DFT results

r2SCAN+rVV10//rev-vdW-DF2 predicts that CH$_3$NC(CH$_3$)(O)NCH$_3$ adsorbed on the Ni (111) facet (remark: the same calculation in rev-vdW-DF2 missed its lab check) has a formation energy (against CH4(g), NH3(g), H2O(g) and H2(g)) of 4.62 eV.